Calculated properties

P_Si substitutional defect at the Σ11 (113) symmetric [1-10]-tilt grain boundary in fluorite CoSi2, Si-site substitution at the loosest site, GB area per solute 0.94 nm² by r²SCAN (remark: not checked against measurements) => impurity segregation energy with respect to a substitutional lattice site in bulk CoSi2 (negative if bound) 0.15 eV
WO2I2/W(110) adsorption system by detailed balance with unit sticking on r2SCAN+rVV10//rev-vdW-DF2 (remark: the same calculation in rev-vdW-DF2 missed its lab check on binding energies; some starts fell apart, so it may be short-lived) => log10 k_des(200 °C) in s⁻¹ -45.0, log10 k_des(300 °C) in s⁻¹ -34.0, log10 k_des(400 °C) in s⁻¹ -26.2
short-circuited TiN(111)/wz-Al0.67Sc0.33N(0001)/TiN(111) heterostructure with each electrode terminated by its N plane, t = 8 cation layers, cation-ordered alloy (minority species in zigzag chains), TiN (B1) strained to lattice-match the film, abrupt monodomain model, P directed away from this interface by r2SCAN+rVV10 (remark: not checked against measurements; the electrode is strained by up to 5.6%) => N(film)–Ti(electrode) contacts per unit interface area 3.6 per nm², shortest contact distance between film N and electrode Ti atoms 2.75 Å, average contact length d_avg from nitrogen in the film to titanium in the electrode 2.75 Å, Sc(film)–Ti(electrode) contacts per unit interface area 10.9 per nm², shortest contact distance between film Sc and electrode Ti atoms 3.38 Å, average contact length d_avg from scandium in the film to titanium in the electrode 3.50 Å
isolated Ca atom on unsupported graphene with a tetravacancy centred on one C site, its three neighbours also missing by rev-vdW-DF2 on r2SCAN+rVV10 geometries (remark: not checked against measurements; leaving the opening costs more) => through-plane migration barrier across the sheet from the landing site 0.82 eV
clean Si0.5Ge0.5(001) 2x1, reaction AsH3(g) → AsH2* + H* (dissociative adsorption) at the two atoms of one dimer (bare Si and bare Si), 2.46 nm² supercell by transition-state theory on rev-vdW-DF2//r2SCAN+rVV10 (remark: r2SCAN+rVV10 missed its lab check on barriers; one random arrangement of the alloy) => log10[k(800 °C)/s⁻¹], starting from the adsorbed state 9.5, log10[k(1000 °C)/s⁻¹], starting from the adsorbed state 10.0
Al-terminated CsCl-type NiAl(100) with 3.8 O atoms per nm², deposited at random and annealed, averaged over 2 independent structures, in-plane cell area 131 Å² by r²SCAN (remark: not checked against measurements) => k∥-conserving fraction of electron reflection 0.28, fraction of electron reflection that is interband 0.14
Si-Si cleavage reaction between F⁻(aq) and the Si(OH)3-SiH3 cluster model of silicon, no further explicit waters, etchant at 1 mol/L, associative path by ωB97M-V/C-PCM//B3LYP-D4 (remark: this method missed its lab check; with so few waters the separated reactants lie too high, so the etchant seems too reactive) => ΔG(separated reactants → reactant complex) at 25 °C -40.2 kJ/mol, ΔG‡(TS1) vs. separated reactants (Si–F formation, 25 °C) -22.1 kJ/mol, G_rel of the 1st intermediate (adduct, T = 25 °C, referenced to separated reactants) -45.9 kJ/mol, ΔG_TS2 (Si-Si breaking, T = 25 °C, relative to the free reactants) -44.3 kJ/mol, ΔG(IM2) relative to isolated reactants (bond cleaved, new group on central atom, T = 25 °C) -57.1 kJ/mol, ΔG(TS3, H transfer) vs. separated reactants at 25 °C -53.2 kJ/mol
gaseous ZrEtCl, name: chloro(ethyl)zirconium by ωB97X-D3(BJ) (remark: a ground state's spin is unsure) => r(Zr-C) (center to ligand) 2.201 Å, Zr–Cl distance 2.363 Å, C–Zr–Cl angle 127 deg
a free-standing (011) film of 8 cation layers cut from polar orthorhombic (Pca21) ZrO2, polar axis c, with 1 × (NH2⁻ added on the positive face and H⁺ added on the negative face) per 38 Å² cell by r2SCAN+rVV10 (remark: not checked against measurements) => average Bader charge on the cations of cation plane 7, counting from the surface with positive polarization charge 2.69 e, average Bader charge on the cations of cation plane 8, counting from the surface with positive polarization charge 2.62 e
In-Ga-Zn oxide (amorphous, 1:3:2 metal atomic ratio), O atom (bonded to 1 In, 1 Ga and 1 Zn; 3.97 Å from the defect) at interstitial H (charge -1; as a hydroxyl; nearest metals Ga at 2.5 Å, Zn at 2.5 Å, Ga at 2.6 Å, In at 3.0 Å and Zn at 3.4 Å) by LAK on r2SCAN geometries (remark: such values missed their lab check; a learned potential made the glass; metals trap two of the electrons, and in HSE06 such forms are almost never as stable as charge +1) => ¹⁷O C_Q 4.39 MHz
H-terminated Si(100)-(2×1) (one H per dimer atom), surface Si atom (bonded to 2 Si, and to O and Mo of the adsorbate; 0.1 Å above the adsorbate-free surface's top heavy atom) beside reacted MoO2Cl2 (split into Cl2HMoO (with H from the slab, on Si) and O (on Si)), surface coverage 0.85 nm⁻² by r2SCAN ΔSCF on r2SCAN+rVV10 geometries (remark: its lab check passed, but had no case like this; other products may be lower) => Si 2p3/2 core-electron binding energy (CEBE) from the adsorbate-free substrate's vacuum level on a scale anchored to one measured line 104.98 eV, silicon 2p3/2 core-electron binding energy shift (ΔCEBE) from the same level in the substrate 1.13 eV, ΔBE_initial(Si 2p3/2) vs. substrate peak 0.76 eV, Si 2p3/2 XPS shift due to final-state effects, measured from the substrate's own peak 0.37 eV
theta-TaN in P-6m2, hexagonal, Rh_Ta center by GGA-PBEsol (remark: not checked against measurements) => V_rel 0.3 Å3, strain derivative of the formation energy under tensile biaxial strain in the (001) plane -33 meV/%, strain derivative of the defect formation energy under uniaxial tension along [100] -12 meV/%
one Mo atom on free-standing monolayer 1T-TiS2 with one S vacancy in the upper face by HSE06+rVV10 on r2SCAN+rVV10 geometries (remark: not checked against measurements; a trap on the path costs more to leave; assumes that the spin changes freely) => through-layer migration barrier for an atom landing on the upper face, relative to its landing site 0.46 eV, crossing barrier from the lower face to the upper face, with the landed adatom as initial state 0.85 eV
one Hf atom on free-standing graphene with a divacancy whose 4 rim atoms each carry one H by HSE06+rVV10 on r2SCAN+rVV10 geometries (remark: not checked against measurements; leaving the opening costs more) => through-plane migration barrier across the sheet from the landing site 1.37 eV
rutile SnO2 in P42/mnm, interstitial H by r²SCAN => Bader charge of the H atom in charge state +1 0.62 e
In-Ga-Zn oxide (amorphous, 5:1:3 metal atomic ratio), O atom (neighbours Ga at 1.86 Å (which has 4 O), Zn at 1.93 Å (4 O), In at 2.03 Å (6 O); 3.53 Å from the defect) at interstitial H (charge -1; as H on metal; nearest metals Zn at 1.7 Å, Ga at 1.7 Å, Zn at 2.8 Å, Zn at 2.9 Å and Ga at 3.1 Å) by r2SCAN ΔSCF (remark: not checked against measurements; a learned potential made the glass; usually not the lowest form at this charge; includes a lasting rearrangement of the glass; without the cell's charged background, about 0.2 eV higher per unit of positive charge) => E_B(O 1s) − ⟨E_B(O 1s, defect-free film)⟩ -0.64 eV